DFT results

[RPBE on rescaled r²SCAN geometries] Cu [Fm-3m], cleavage through a sheet of interstitial He in the (100) plane, 3.92 He per nm² or 1 per 4 primitive cells of the plane, neutral cell, cut between atomic planes 1.79 Å apart (remark: not checked against measurements): rigid ΔW_sep per He atom (doped minus pure crystal) = -2.21 eV, maximum traction under rigid separation (estimated at the r2SCAN peak-traction opening) = 8.67 GPa, relative change in peak traction compared with the pure crystal, estimated at the r2SCAN peak opening = -52.5 %